Computed values

When W3Mn (space group Cmmm, No. 65) is calculated with PBEsol, the heat of formation is 0.07 eV atom⁻¹.
We ran PET-OMat-S (machine-learned potential) on TiCo5S6 (space group P-31m, No. 162) and found that its heat of formation is -0.47 eV atom⁻¹.
When Ti2GaN (space group P63/mmc, No. 194) is calculated with r2SCAN+D3(BJ)-ATM, the heat of formation is -1.36 eV atom⁻¹.
When Ba4Sr2Te3S3 (space group Cm, No. 8) is calculated with LDA (remark: doubtful: it includes the strain energy of another functional's geometry), the heat of formation is -2.06 eV atom⁻¹.
When CsScTe2 (space group R-3m, No. 166) is calculated with r²SCAN, the heat of formation is -1.48 eV atom⁻¹.
We ran r2SCAN+D3(BJ)-ATM on BaInO6I (space group P312, No. 149) and found that its heat of formation is -1.60 eV atom⁻¹.
When TaW2Ti (space group Pm, No. 6) is calculated with optB86b-vdW, the heat of formation is -0.04 eV atom⁻¹.
We ran PBEsol on FrYTe2 (space group P63/mmc) and found that its heat of formation is -1.36 eV atom⁻¹.